Compound	Space group	Functional	Result
monoclinic TiV₅C₆	C2/m, no. 12	linear response in r2SCAN	electron-phonon interaction constant λ 0.86
(011̄1)-oriented trigonal Ca₃Au₂Bi surface	P3̄m1, no. 164	r2SCAN+rVV10	surface energy σ 0.74 J m⁻²
chalcopyrite CdSiAs2	I-42d	an optimally tuned hybrid (PBE-based, with a spin-orbit correction)	theoretical energy difference ΔEg between the smallest direct and fundamental band gaps using the optimally tuned (OT) hybrid 0.00 eV
trigonal MnFe₅Ge₃	P3̄1m, no. 162	DFT-r2SCAN	max. atomic moment 3.42 Bohr magnetons